Calculated properties

We ran r2SCAN+U+rVV10 on monoclinic MnAgK2Br6 [P2_1/c] and found that its states at the Fermi level is 0.17 per eV per atom.
We ran r2SCAN on Nb2IrGa3 [P63/mmc] and found that its states at the Fermi level is 0.40 per eV per atom.
We ran r2SCAN on Mo2Pd3Pt [Pmm2] and found that its states at the Fermi level is 0.66 per eV per atom.
When BaCuVTe3 [Cmcm] is calculated with r2SCAN+rVV10, the states at the Fermi level is 0.46 per eV per atom.
When In6SnBi4 [P-6m2] is calculated with r2SCAN+rVV10, the states at the Fermi level is 0.44 per eV per atom.
When tetragonal In2TiSc [P4/mmm] is calculated with r2SCAN, the states at the Fermi level is 0.25 per eV per atom.
We ran r2SCAN on Li4AmSb2 [R-3m] and found that its states at the Fermi level is 0.12 per eV per atom.
When YAg2In [Fm-3m] is calculated with r2SCAN, the states at the Fermi level is 0.34 per eV per atom.